{"formula": "In₂ZnLi₂", "sg": "I4₁/amd", "xc": "r2SCAN", "mass density [g/cc]": 5.11, "E_hull (compound itself excluded from the hull) [meV atom⁻¹]": 51, "cohesive energy per atom [eV/atom]": 2.15, "Fermi-level density of states [per eV per atom]": 0.31}
{"formula": "CaCd3O4", "sg": "Pm-3m", "xc": "r2SCAN+rVV10", "mass density [g/cc]": 7.03, "E_hull (compound itself excluded from the hull) [meV atom⁻¹]": 2, "cohesive energy per atom [eV/atom]": 4.02}
{"formula": "GaKH₃", "sg": "P1̄", "xc": "r2SCAN+rVV10", "mass density [g/cc]": 2.08, "cohesive energy per atom [eV/atom]": 2.44}
{"formula": "SnGeOF₂", "sg": "C2/m", "xc": "r2SCAN+rVV10", "mass density [g/cc]": 4.88, "E_hull (compound itself excluded from the hull) [meV atom⁻¹]": 104, "cohesive energy per atom [eV/atom]": 4.36}
{"formula": "BiLiCs₂O₄", "sg": "I4̄", "xc": "r2SCAN", "mass density [g/cc]": 5.56, "E_hull (compound itself excluded from the hull) [meV atom⁻¹]": 47, "cohesive energy per atom [eV/atom]": 3.51}
{"formula": "Cd₂Pt", "sg": "P4/mmm", "xc": "r2SCAN", "mass density [g/cc]": 10.76, "E_hull (compound itself excluded from the hull) [meV atom⁻¹]": -31, "cohesive energy per atom [eV/atom]": 2.98, "Fermi-level density of states [per eV per atom]": 0.28}
{"formula": "CdO", "sg": "Fm-3m", "xc": "r2SCAN", "mass density [g/cc]": 8.18, "cohesive energy per atom [eV/atom]": 3.21, "observed": "density 8.238 g/cm³, cohesive energy 148 kcal/mol (six-coordinate structure)"}
{"formula": "PdAu2", "sg": "C2/m", "xc": "r2SCAN", "mass density [g/cc]": 16.59, "E_hull (compound itself excluded from the hull) [meV atom⁻¹]": 5, "Fermi-level density of states [per eV per atom]": 0.31}
{"formula": "VCdAgO₄", "sg": "Cc", "xc": "r2SCAN", "mass density [g/cc]": 5.66, "E_hull (compound itself excluded from the hull) [meV atom⁻¹]": 34, "cohesive energy per atom [eV/atom]": 4.58}
{"formula": "In₂Sr", "sg": "P6₃/mmc", "xc": "r2SCAN+rVV10", "mass density [g/cc]": 6.02, "E_hull (compound itself excluded from the hull) [meV atom⁻¹]": -102, "cohesive energy per atom [eV/atom]": 3.04, "Fermi-level density of states [per eV per atom]": 0.10}
{"formula": "CsVWO6", "sg": "C2", "xc": "r2SCAN", "mass density [g/cc]": 5.84, "E_hull (compound itself excluded from the hull) [meV atom⁻¹]": 3, "cohesive energy per atom [eV/atom]": 5.84}
{"formula": "IrBaB", "sg": "P4/nmm", "xc": "r2SCAN+rVV10", "mass density [g/cc]": 7.54, "cohesive energy per atom [eV/atom]": 5.85}
{"formula": "bromargyrite (AgBr)", "xc": "r2SCAN+rVV10", "mass density [g/cc]": 6.61, "E_hull (compound itself excluded from the hull) [meV atom⁻¹]": -53, "cohesive energy per atom [eV/atom]": 2.76, "observed": "density 6.4772 g/cm³ (bromargyrite, X-ray), cohesive energy 496.8 kJ/mol (enthalpy of atomisation at 298.15 K)"}
{"formula": "SnClF", "sg": "Pnma", "xc": "r2SCAN", "mass density [g/cc]": 4.10, "E_hull (compound itself excluded from the hull) [meV atom⁻¹]": -9, "cohesive energy per atom [eV/atom]": 3.61}
{"formula": "Tl₃Ca", "sg": "Pm3̄m", "xc": "r2SCAN+rVV10", "mass density [g/cc]": 9.93, "E_hull (compound itself excluded from the hull) [meV atom⁻¹]": -15, "cohesive energy per atom [eV/atom]": 2.62, "Fermi-level density of states [per eV per atom]": 0.47}
{"formula": "PbF₄", "sg": "I4₁/amd", "xc": "r2SCAN+rVV10", "mass density [g/cc]": 7.30, "cohesive energy per atom [eV/atom]": 3.44, "observed": "PbF4 (I4/mmm): density 6.7 g/cm³ (293 K), cohesive energy 3.02 eV per atom (heats of formation)"}